formula & case & theory & remark & result \\
\hline
single-silanol-terminated (101) surface of α-cristobalite SiO$_{2}$ with a hydroxyl density of 4.9 nm⁻² & etch step (*NH)SiF2(CH3) + HF(g) + H2O(g) → *NH2 + H2O(g) + SiF3(CH3)(g) (HF breaking the last Si-N back bond, with H2O as the proton's relay), simulation cell of 1.63 nm² & HSE06-D3(BJ)//r2SCAN+rVV10 with a ωB97M-V cluster correction & not checked against measurements & total binding energy of the two coadsorbed reactants relative to the free molecules and surface (negative if bound) -1.26 eV; ΔE (separated reactants → separated products) -0.47 eV; energy of the adsorbed products relative to the separated reactants -1.31 eV; desorption energy E$_{des}$ of both gas-phase products 0.84 eV \\
NH$_{2}$/NH-terminated β-Si$_{3}$N$_{4}$(0001) (6.0 NH$_{2}$ nm⁻², 6.0 NH nm⁻²) & reaction N-SiH2Cl* + NH3 + NH3 → N-SiH2(NH2)* + NH3·HCl (co-reactant's ligand exchange; following N-H* + SiH2Cl2 → N-SiH2Cl* + HCl; the grafted Si is bonded to one NH of the surface), A = 1.50 nm² per surface cell & HSE06-D3(BJ)//r2SCAN+rVV10 & not checked against measurements & adsorption energy of both molecules together, before reaction, negative if bound -0.67 eV; reaction energy ΔE, separated reactants → adsorbed products (before desorption) -0.57 eV \\